Computed values

In2S3 [I41/amd], Sb substituting for S (site 1 of 3), 1 in 24 / r²SCAN (remark: doubtful) / net spin moment of the cell: 0.333 μB / largest spin moment on one atom: 0.110 μB
Zr2PdNiCu2In2 [P-4m2], Cd substituting for Cu (site 2 of 2), 1 in 8 / GGA-PBEsol / substitution energy: 0.34 eV
intermetallic K5AuBi2 [R-3m, no. 166], Na-on-K substitution (NaK) (next to 6 Bi and 8 K), 1 in 20 / HSE / calculated widest gap near the Fermi level: 0.691 eV / calculated gap between filled and empty levels: 0.691 eV
La4As2SbBi [P2/m], Sr substituting for La (next to 3 As, 2 Bi and 1 Sb), 1 in 16 / HSE (remark: doubtful: it includes the strain energy of another functional's geometry) / substitution energy: 1.39 eV
TaNi5 [C2/m], (100) surface, 15.2 Å film / optB88-vdW / density of states within about 0.2 eV of the Fermi level: 0.873 states/eV per atom
Ge4C [P-1, no. 2] / r²SCAN+D3(BJ) / density of states within about 0.4 eV of the Fermi level: 0.053 states/eV per atom
TaNbC2 [I41/amd], (101) surface, 8.0 Å film / r²SCAN+SOC / density of states within about 0.2 eV of the Fermi level: 0.350 states/eV per atom
V4AuC3 [P63/mmc], Ni substituting for Au, 25% Ni / HSE / density of states within about 0.4 eV of the Fermi level: 0.393 states/eV per atom
NbSnPt2S8 (niobium tin platinum sulfide) [C2/m, no. 12], neutral interstitial Sn (Sn_i), 24-atom cell, from the pure elements / optB88-vdW (remark: doubtful: it includes the strain energy of another functional's geometry) / formation energy: 1.36 eV
ordered Ga0.5Al1.5NSb [Cmm2, no. 35] / r²SCAN / lattice constant a: 6.246 Å / lattice constant b: 8.304 Å / lattice constant c: 5.825 Å
Mg2Y4MnCrB2 [I4/mmm, no. 139] / GGA-PBEsol / calculated band gap: 0.00 eV
intermetallic Co2Al5 [P63/mmc, no. 194], Rh-on-Co substitution (RhCo) (6-fold site), 1 in 8 / r²SCAN (remark: doubtful: the average over energy may be far from the value at the Fermi level itself, and can even change the other way) / density of states within about 0.4 eV of the Fermi level: 0.242 states/eV per atom
Sc3FeIn3Ge2 [P31m], neutral Sc-on-Ge antisite, 27-atom cell, from the pure elements / PET-OMAD-S (machine-learned potential) / formation energy: 2.99 eV
Cs2Pb2STe2 (010) [C2/m, no. 12], 7.9 Å film / GAM (remark: doubtful: it includes the strain energy of another functional's geometry) / surface energy: 0.20 J/m2
intermetallic IrRh4 [R-3m, no. 166], Pd-on-Rh substitution (PdRh) (next to 3 Ir and 9 Rh), 1 in 28 / r²SCAN / lattice constant a: 2.695 Å / lattice constant c: 33.02 Å / mean distance from the doped site to its 12 nearest neighbours: 2.716 Å / change in volume per atom: 0.227 %
BaCu2Si (barium copper silicide) [Pmmn, no. 59], (100) facet, 6.2 Å film / r²SCAN / density of states within about 0.2 eV of the Fermi level: 0.434 states/eV per atom
ScS (scandium monosulfide) [P63/mmc, no. 194] / GGA-PBEsol / density of states within about 0.2 eV of the Fermi level: 0.600 states/eV per atom / mean Fermi velocity: 4.029 10⁵ m/s
ordered Cd0.2Hg0.4Zn0.4Se (11-20) [R3m, no. 160], 4.2 Å film / HISS / electron affinity: 3.62 eV
Mn2Zn5, (001) film, about 10 Å thick ({11-23} on the underlying hexagonal axes), with Fe for the outermost Mn / DFT-LDA / work function: 3.63 eV
SnGe2 (tin germanide) [I41/amd, no. 141] / PBEsol+D3 (remark: doubtful: it includes the strain energy of another functional's geometry) / formation energy: 0.04 eV/atom
intermetallic Rh4Ni (001) [Immm, no. 71], 13.2 Å film / HSE / work function: 4.82 eV
intermetallic Fe3Ga2, (10-11) thin film, about 8 Å thick, with Cu for the outermost Fe / GGA-PBEsol / density of states within about 0.2 eV of the Fermi level: 0.739 states/eV per atom / spin polarisation near the Fermi level: -31.10 % / largest spin moment on one atom: 2.054 μB
BiInTe3 [P-1], neutral Bi vacancy, 30-atom cell, from the pure elements / PET-OMAD-S+D3(BJ) (machine-learned potential) / formation energy: 1.07 eV
Mg3ZnSe4 [P-43m], Te substituting for Se, 1 in 16 / BLYP+D3(BJ) (remark: doubtful: it includes the strain energy of another functional's geometry) / substitution energy: 1.04 eV
Ti4AuC2As [P-6m2, no. 187], Cu-on-Au substitution (CuAu), 1 in 4 / r²SCAN / substitution energy: 1.08 eV
Sr2FeReO6 [I4/m], (100) surface, 8.3 Å film / r²SCAN+rVV10 (remark: doubtful: it includes the strain energy of another functional's geometry) / surface energy: 1.51 J/m2
Sc3BC3 [P4/mmm], (110) surface, 9.3 Å film / DFT-LDA (remark: doubtful: it includes the strain energy of another functional's geometry) / surface energy: 1.52 J/m2
Ca2Zn3Ge (calcium zinc germanide) [Pmc21, no. 26], (010) facet, 7.7 Å film / HSE / work function: 2.69 eV
InAl5As6 (indium aluminum arsenide) [C2, no. 5] / HISS / calculated widest gap near the Fermi level: 2.372 eV / calculated gap between filled and empty levels: 2.372 eV
BaPdGe2 (barium palladium germanide) [R-3m, no. 166], (11-20) facet, 8.6 Å film / r²SCAN+SOC (remark: doubtful: it includes the strain energy of another functional's geometry) / surface energy: 0.70 J/m2
MgTi2Pd4Zn [R-3m], neutral Ti vacancy, 32-atom cell, from the pure elements / PET-OMat-S (machine-learned potential) / formation energy: 1.62 eV
intermetallic BaPdNiZn [R3m, no. 160] / SevenNet-0 (machine-learned potential) / volume: 22.9 Å³/atom